Calculated properties

Pt(CH2CHCH2)2/(CH3)3CNH2 thermal ALD process for Pt on Pt(111), doses: 10 Pa for 2 s then 100 Pa for 10 s, with 5 s purges / a mean-field microkinetic model on rev-vdW-DF2 (worse than guessing on published processes) (remark: this model missed its lab check; the precursor already loosens a ligand as it lands; the model has no sink for the precursor's carbon, so any that stays limits growth; unlimited, CVD-like growth from an endless supply of gas, with solid C favoured; not yet steady) / net GPC (Pt, 100 °C) 30 atoms/nm² / net GPC (Pt, 400 °C) 1.5 atoms/nm²